DFT results

We ran r²SCAN on Ti$_{2}$Co$_{2}$NiCuInGa in Pmm2, orthorhombic and found that its net magnetization is 0.3 μB/atom.
We ran r²SCAN on Tl2Sn2TaO5 in P4mm and found that its net magnetization is 0.0 μB/atom.
When SrMgFe$_{4}$O$_{8}$ in P2$_{1}$, monoclinic is calculated with HSE, the highest magnetic moment on any atom is 3.74 μB, the net magnetization is 0.00 T and the energy gain of the FM state over the most stable alternative spin configuration is -269 meV per magnetic atom.
When Hf$_{2}$Si$_{3}$Bi$_{2}$ in I4/mmm, tetragonal is calculated with r2SCAN+rVV10, the density ρ is 9.92 g/cm3, the E$_{compound}$ − E$_{competing}$ phases is 349 meV per atom, the E$_{coh}$ is 4.86 eV per atom and the total DOS at the Fermi energy is 0.21 per eV per atom.
We ran r2SCAN+rVV10 on B$_{2}$TeS$_{2}$ in R$\bar{3}$m, rhombohedral and found that its density ρ is 3.96 g/cm3, its E$_{compound}$ − E$_{competing}$ phases is 118 meV per atom, its E$_{coh}$ is 4.52 eV per atom and its total DOS at the Fermi energy is 0.22 per eV per atom.
When Ag2TaSbO6 in C2/m is calculated with r²SCAN, the B$_{0}$ is 74 GPa.
We ran r²SCAN on K$_{2}$SiB$_{6}$As in R$\bar{3}$m, rhombohedral and found that its average volume per atom is 15 A^3/atom.
When Cu$_{5}$O$_{4}$ in P$\bar{1}$, triclinic is calculated with r2SCAN+U, the net magnetization is 0.0 μB/atom.
When ordered Hg$_{0.25}$Cd$_{0.75}$Te in I$\bar{4}$2m, tetragonal is calculated with r2SCAN+rVV10, the net magnetization is 0.0 μB/atom.
When Ti$_{6}$CuGa in I4/mmm, tetragonal is calculated with r²SCAN, the density ρ is 5.43 g/cm3, the E$_{compound}$ − E$_{competing}$ phases is 20 meV per atom, the E$_{coh}$ is 4.55 eV per atom and the total DOS at the Fermi energy is 0.74 per eV per atom.
We ran r²SCAN on Ba$_{4}$CoO$_{4}$S in P3m1, trigonal and found that its net magnetization is 0.0 μB/atom.
When Mn$_{4}$Fe$_{6}$O$_{15}$ in C2/c, monoclinic is calculated with r2SCAN+U, the density ρ is 5.19 g/cm3 and the E$_{compound}$ − E$_{competing}$ phases is 31 meV per atom.